Computed values

HS–Si–NH–Si–Cl dimers at +0.5% strain was studied in r2SCAN ΔSCF with a full core hole, where its N 1s shift equals -1.02 eV and its Si 2p shift of the right atom equals 1.34 eV.
Within G0W0@r2SCAN, with the vacuum from r2SCAN, the (100) surface of SnMoO5 [P-1] is found to have an ionisation energy by G0W0 of 9.10 eV and an electron affinity by G0W0 of 5.23 eV.
Mg2Rh2Al [P4/mmm] was studied in r2SCAN, where its magnetic moment equals 0.00 μB/atom.
BaGa2Te4 [P4/nbm] was studied in r2SCAN+rVV10, where its density equals 5.38 g/cm³, its energy above competing phases equals -48 meV/atom and its cohesive energy equals 3.55 eV/atom.
Within r2SCAN, NaTlF4 [No. 141] is found to have a formation energy of -2.39 eV/atom.
ZnSe doped to 10^19.55 cm⁻³ with nitrogen and grown at 700 °C in 10^0 bar of hydrogen with the anion chemical potential a fraction 0.45 of the way from the anion-poor to the anion-rich limit was studied in VASP (PBEsol with hybrid band edges) (remark: an upper limit), where its log10 of the holes per cm³ equals 0.0000.
Within PBE, LiMgFe4P4 [Cmmm] is found to have a volume of 12.9 Å³/atom.
Within HSE06, NaCl·H2O [No. 51] is found to have a calculated band gap of 6.57 eV.
CN-terminated C-face 3C-SiC(111) under +2.5% strain was studied in our DFT code (LDA), where its grafting energy equals 0.649 eV per site, its ionisation potential equals 11.3 eV and its electron affinity equals 10.1 eV.
Within r2SCAN, the (111) surface of AcRu2B2 [Fddd] is found to have a surface energy of 1.45 J/m2.
CaLaRh2Ge2 [No. 51] was studied in r2SCAN, where its formation energy equals -0.87 eV/atom.
Within r2SCAN, CoB [No. 63] is found to have a magnetic moment of 0.00 μB/atom.
Within r2SCAN, Tb2Rh3Si5 [No. 15] is found to have a formation energy of -1.04 eV/atom.
Within r2SCAN, β-Li2TiO3 [No. 15] is found to have a hole self-trapping energy of 0.55 eV and a depth of the self-trapped hole's level of 2.04 eV.
Within HSE06, RbLiZnO2 [No. 119] is found to have a calculated band gap of 3.93 eV.
KCuTe [No. 187] was studied in r2SCAN+rVV10, where its formation energy equals -0.68 eV/atom.
The (001) surface of BaSi [No. 62] was studied in PBE, where its surface energy equals 0.63 J/m2.
Within r2SCAN+U, at the ground state's structure, Rb2SiF6 [P-3m1] is found to have an estimated depth of Eu²⁺'s 5d level below the conduction band of 1.42 eV.
Within r2SCAN+rVV10, the (11-20) surface of β-Ge3N4 [P63/m] is found to have a surface energy of 1.79 J/m2.
Within r2SCAN+rVV10, Zn2Al2S5 [C2] is found to have a formation energy of -1.13 eV/atom.
orthorhombic SrPbO3 (element: O, temperature: 1200, vacancies: 2) was studied in PET-MAD, by classical dynamics, where its activation energy of O's diffusion with 2% of its sites empty, in dynamics under a universal potential equals 0.56 eV.
Zn2P2O7 [C2/c] was studied in r2SCAN, where its formation energy equals -2.18 eV/atom. Experimentally, it has a formation enthalpy of -600 kcal/mol (single crystal, 298.15 K).
Within r2SCAN, the (11-21) surface of LaRh3B2 [P6/mmm] is found to have a surface energy of 1.63 J/m2.
Interstitial He in ZrGeSi2 [Cmcm] was studied in r2SCAN, where its binding energy of one added He atom equals -1.46 eV, its volume that one added He atom takes up equals 4.6 Å³ and its change of the cell's net moment with one He atom added equals 0.00 μB.
Cs2ZnTi2O6 [No. 20] was studied in r2SCAN, where its formation energy equals -2.65 eV/atom.
Within r2SCAN, the (10-10) surface of 2H delafossite AuAlO2 (against: TiO2) is found to have a semilocal ionisation energy of 5.16 eV and a semilocal electron affinity of 4.17 eV.
CaLa4N4H [I4/m] was studied in r2SCAN+rVV10, where its formation energy equals -1.38 eV/atom.
BMe(OCH2CF3)(NMe2), 250 °C was studied in B3LYP-D3(BJ) saddle energies with OrbMol vibrations in transition-state theory and a hole-coating simulation, where its log10 of the exposure that coats the hole, in Pa·s equals 7.11.
SrHBr [P4/nmm] was studied in r2SCAN, where its formation energy equals -1.61 eV/atom.
The (311) surface of Lu5Ir2 [No. 15] was studied in r2SCAN, where its work function equals 2.85 eV.
Within r2SCAN+rVV10, LaAuSb2 [No. 129] is found to have a magnetic moment of 0.00 μB/atom.
Within our DFT code (PBEsol), Si: the Si(001) surface with 2 Cl and 2 H added, structure 08d47f is found to have an energy from the start of 0.05 eV.